amorphous SiO₂ surface bearing 4.1 OH groups per nm², reaction [C2H3O2]* + CoCp(CO)2 → [C2H3O2]Co(C5H5)(CO)* + CO (CoCp(CO)2 = dicarbonyl(cyclopentadienyl)cobalt) at a full inhibitor layer of acetic acid (bound by AcOH + OH* → C2H3O2* + H2O; 3.4 per nm²), less one molecule per cell,, 1.45 nm² cell by HSE06-D3(BJ)//r2SCAN+rVV10 (remark: not checked against measurements; one patch of a glass that a learned potential made; the slab has a lower form) -> ΔE_rxn (separated reactants → adsorbed products) 0.86 eV
(2×1)-reconstructed Si₀.₅Ge₀.₅(100) with each dimer atom capped by one H, reaction MoOCl4 → MoOCl3* + Cl* (opening one of the surface's Si-Ge bonds), 1.22 nm² cell by rev-vdW-DF2//r2SCAN+rVV10 (remark: not checked against measurements; one random arrangement of the alloy; other bonds change too) -> ΔE_rxn (separated reactants → adsorbed products) -0.71 eV
bare Cu(110), reaction Ru(tmm)(CO)3 → Ru(tmm)(CO)2* + CO* (Ru(tmm)(CO)3 = tricarbonyl(trimethylenemethane)ruthenium) at a full inhibitor layer of aniline (bound by aniline → C6H6N* + ½ H2; 3.7 per nm²), less one molecule per cell,, 1.08 nm² cell by r2SCAN+rVV10 (remark: not checked against measurements; the inhibitors move aside, over an unknown barrier) -> ΔE_rxn (separated reactants → adsorbed products) -0.56 eV
W(110) (clean surface), reaction MoO2Br2 → MoO2Br* + Br* at a full inhibitor layer of bis(dimethylamino)dimethylsilane (bound by SiMe2(NMe2)2 → SiC4H12N* + C2H6N*; 1.3 per nm²), 1.48 nm² cell by optB88-vdW//r2SCAN+rVV10 (remark: not checked against measurements; other bonds change too; the inhibitors move aside, over an unknown barrier) -> ΔE_rxn (separated reactants → adsorbed products) -3.91 eV
Si(100)(2×1) saturated with one OH/H pair per dimer (all OH on one side of the row), reaction O-H* + Ru(tmm)(CO)3 → O-Ru(CO)3(tmm·H)* (Ru(tmm)(CO)3 = tricarbonyl(trimethylenemethane)ruthenium), 1.18 nm² cell by ωB97M-V//r2SCAN+rVV10 (remark: not checked against measurements) -> ΔE_rxn (separated reactants → adsorbed products) -0.62 eV
bare TiN(100) slab, reaction C5H9O2* → C4H9* + CO2 at a full inhibitor layer of pivalic acid (bound by tBuCOOH → C5H9O2* + ½ H2; 3.9 per nm²), 1.78 nm² cell by RPBE//r2SCAN+rVV10 (remark: r2SCAN+rVV10 missed its lab check on layers' densities and losses; the path was followed in a higher electronic state) -> ΔE_rxn (adsorbed products) 1.27 eV, product desorption energy -0.12 eV
hydroxyl-covered hexagonal La₂O₃(0001) (OH coverage 10.0 nm⁻²), reaction [C6H5N]H* + Hf(NMe2)4 → [C6H5N]Hf(NMe2)3* + HNMe2 (Hf(NMe2)4 = tetrakis(dimethylamido)hafnium) at a full inhibitor layer of aniline (bound by aniline + OH* → C6H6N* + H2O; 3.3 per nm²), 1.20 nm² cell by HSE06-D3(BJ)//r2SCAN+rVV10 (remark: not checked against measurements; other bonds change too; the slab has a lower form; the surface has many forms, and lower ones may exist) -> ΔE_rxn (separated reactants → adsorbed products) 0.93 eV, overall reaction energy, separated reactants to separated products 0.56 eV
bare NiAl(110) slab, reaction Ru(tmm)(CO)3 → Ru(tmm)(CO)2* + CO* (Ru(tmm)(CO)3 = tricarbonyl(trimethylenemethane)ruthenium), 0.92 nm² cell by r2SCAN+rVV10 (remark: not checked against measurements) -> reaction energy with the products still adsorbed and the surface annealed, referenced to the separated reactants -2.06 eV
clean a-Al₂O₃ surface, reaction Ru(PhEt)(Et-chd) → Ru(PhEt)* + Et-chd (Ru(PhEt)(Et-chd) = (1-ethyl-1,4-cyclohexadiene)(ethylbenzene)ruthenium), 1.11 nm² cell by HSE06-D3(BJ)//r2SCAN+rVV10 (remark: not checked against measurements; one patch of a glass that a learned potential made) -> ΔE_rxn (separated reactants → adsorbed products) -1.08 eV, overall reaction energy, separated reactants to separated products -0.01 eV, product desorption energy 1.07 eV
amorphous-like RuO₂ layer on Ru(0001) with 3.8 surface OH per nm² (modelling Ru's native oxide), reaction C4H9S* + H2 → BuSH + H* at a full inhibitor layer of butanethiol (bound by BuSH + OH* → C4H9S* + H2O; 3.8 per nm²), 1.57 nm² cell by RPBE//r2SCAN+rVV10 (remark: r2SCAN+rVV10 missed its lab check on layers' densities and losses; a structure isn't fully relaxed; its electronic state is in doubt; one patch of a glass that a learned potential made; other bonds change too) -> ΔE_rxn (separated reactants → adsorbed products) 0.20 eV, product desorption energy -0.23 eV
amorphous MoO₃ surface bearing 4.1 OH groups per square nanometer, a model of the native oxide on Mo metal, reaction Ru(EtCp)2 → C14H17Ru* + H* (by C-H scission; Ru(EtCp)2 = bis(ethylcyclopentadienyl)ruthenium) at a full inhibitor layer of ethanol (bound by EtOH + OH* → C2H5O* + H2O; 3.4 per nm²), less one molecule per cell,, 1.46 nm² cell by rev-vdW-DF2//r2SCAN+rVV10 (remark: not checked against measurements; one patch of a glass that a learned potential made) -> ΔE_rxn (separated reactants → adsorbed products) -0.77 eV
amorphous HfO₂ surface bearing 6.7 OH groups per nm², reaction HfCl4 → HfCl3* + Cl* at a full inhibitor layer of 1,2-ethanedithiol (bound by ethanedithiol + OH* → C2H5S2* + H2O; 3.3 per nm²), less one molecule per cell,, 1.19 nm² cell by optB88-vdW//r2SCAN+rVV10 (remark: not checked against measurements; one patch of a glass that a learned potential made; the inhibitors move aside, over an unknown barrier) -> ΔE_rxn (separated reactants → adsorbed products) -1.27 eV
β-Si3N4(0001) with 6.0 OH and 6.0 NH per nm², carrying the product of O-H* + Ru(PhEt)(Et-chd) → O-Ru(PhEt)(Et-chd·H)*, reaction Ru(PhEt)(Et-chd·H)* + H2 → RuH(PhEt)* + Et-chd·H2, 1.50 nm² cell by HSE06-D3(BJ)//r2SCAN+rVV10 (remark: not checked against measurements; the slab has a lower form) -> ΔE_rxn (separated reactants → adsorbed products) 0.49 eV, overall reaction energy, separated reactants to separated products 0.47 eV, product desorption energy -0.02 eV
w-CoO(0001) with a bridging OH density of 5.7 × 10¹⁴ cm⁻² (Co native oxide model), reaction MoO2Cl2 → MoO2Cl* + Cl* at a full inhibitor layer of aniline (bound by aniline + OH* → C6H6N* + H2O; 3.6 per nm²), less one molecule per cell,, 1.40 nm² cell by r2SCAN+rVV10 (remark: not checked against measurements; other bonds change too) -> ΔE_rxn (separated reactants → adsorbed products) -3.21 eV
bare Ru(0001), reaction MoOCl4 → MoOCl3* + Cl*, 1.01 nm² cell by r2SCAN+rVV10 (remark: not checked against measurements) -> ΔE_rxn (separated reactants → adsorbed products) -5.67 eV
amorphous Si₂N₂O substrate exposing 1.7 NH₂, 3.4 OH and 3.4 NH sites per square nanometer, reaction N-H* + Hf(MeCp)2Me(OMe) → N-Hf(MeCp)2Me* + MeOH (Hf(MeCp)2Me(OMe) = methoxo(methyl)bis(methylcyclopentadienyl)hafnium), 1.18 nm² cell by ωB97M-V//r2SCAN+rVV10 (remark: not checked against measurements; its edge-sharing tetrahedra may be unusually reactive; one patch of a glass that a learned potential made; the slab has a lower form) -> ΔE_rxn (separated reactants → adsorbed products) -0.58 eV, overall reaction energy, separated reactants to separated products 0.16 eV, product desorption energy 0.74 eV
Mo(110) (clean surface), reaction Mo(cht)(CO)3 → Mo(cht)(CO)2* + CO* (Mo(cht)(CO)3 = tricarbonyl(cycloheptatriene)molybdenum) at a full inhibitor layer of acetic acid (bound by AcOH → C2H3O* + O* + ½ H2; 3.9 per nm²), less one molecule per cell,, 1.54 nm² cell by optB88-vdW//r2SCAN+rVV10 (remark: not checked against measurements) -> ΔE_rxn (separated reactants → adsorbed products) -1.50 eV
OH-terminated wurtzite ZnO(0001) with a bridging hydroxyl density of 5.6 nm⁻², reaction [C6H6N]* + MoCl5 → Cl* + [C6H6N]MoCl4 at a full inhibitor layer of aniline (bound by aniline + OH* → C6H6N* + H2O; 4.9 per nm²), less one molecule per cell,, 1.44 nm² cell by r2SCAN+rVV10 (remark: not checked against measurements; in the adsorbed product the ligand only bridges to the surface; its electronic state is in doubt; other bonds change too; the polar slab has an unscreened field; the reference layer relaxed to a lower form) -> ΔE_rxn (separated reactants → adsorbed products) -1.89 eV
amorphous Ta₂O₅ surface bearing 4.7 OH groups per nm², reaction [C4H10O3P]* + Ru(tmm)(CO)3 → [C4H10O3P]Ru(tmm)(CO)2* + CO (Ru(tmm)(CO)3 = tricarbonyl(trimethylenemethane)ruthenium) at a full inhibitor layer of butylphosphonic acid (bound by BuPO3H2 + OH* → PC4H10O3* + H2O; 4.7 per nm²), 1.27 nm² cell by optB88-vdW//r2SCAN+rVV10 (remark: not checked against measurements; one patch of a glass that a learned potential made; the slab has a lower form) -> ΔE_rxn (separated reactants → adsorbed products) 1.99 eV
(0001) face of 4H-SiC with a single OH on every outermost silicon, reaction Mo(PhEt)2 → Mo(PhEt)* + PhEt (Mo(PhEt)2 = bis(ethylbenzene)molybdenum), 0.98 nm² cell by optB88-vdW//r2SCAN+rVV10 (remark: not checked against measurements; on the hexagonally stacked one of this polytype's two terraces) -> overall reaction energy, separated reactants to separated products 1.02 eV
amorphous WO₃ with 4.1 OH/nm² (model of the native oxide on W), reaction O-H* + MoO2Cl2 → O-MoO2Cl* + HCl at a full inhibitor layer of trimethoxy(propyl)silane (bound by Si(nPr)(OMe)3 + H* → SiC5H13O2* + CH4O; 2.0 per nm²), 1.46 nm² cell by HSE06-D3(BJ)//r2SCAN+rVV10 (remark: not checked against measurements; a product has no bond to the surface, and might desorb; a surface atom is drawn up, over an unknown barrier; one patch of a glass that a learned potential made) -> ΔE_rxn (separated reactants → adsorbed products) -0.01 eV
Pt(111) (clean surface), reaction [C4H9O3P]H* + Hf(NMe2)4 → [C4H9O3P]Hf(NMe2)3* + HNMe2 (Hf(NMe2)4 = tetrakis(dimethylamido)hafnium) at a full inhibitor layer of butylphosphonic acid (bound by BuPO3H2 → PC4H10O3* + ½ H2; 4.8 per nm²), 1.67 nm² cell by optB88-vdW//r2SCAN+rVV10 (remark: not checked against measurements; a chelated product may be lower) -> ΔE_rxn (separated reactants → adsorbed products) -2.86 eV, overall reaction energy, separated reactants to separated products -2.13 eV